{"formula": "Nb2Mo8CuPtAl4", "sg": "Cm", "xc": "r²SCAN", "mean distance from Cu to its 14 nearest neighbours [Å]": 2.874, "mean distance from Pt to its 14 nearest neighbours [Å]": 2.905}